DFT results

## monoclinic Sr6TeSe2S3 in C2/m, hole-type charge carriers
HSE06 + spin-orbit coupling results
Seebeck coefficient at 900 K (doping 1e+18 per cm³): 615 μV/K
Seebeck coefficient at 900 K (doping 1e+19 per cm³): 417 μV/K
Seebeck coefficient at 900 K (doping 1e+20 per cm³): 226 μV/K
Seebeck coefficient at 900 K (doping 1e+21 per cm³): 68 μV/K